Simulation summary

Calculations on chalcopyrite CdSiAs₂ with r²SCAN with spin-orbit coupling yield a band gap by r2SCAN with spin-orbit coupling of 1.13 eV.

With r²SCAN with spin-orbit coupling, we obtain for BiScTe3 in R3m a band gap by r2SCAN with spin-orbit coupling of 0.15 eV.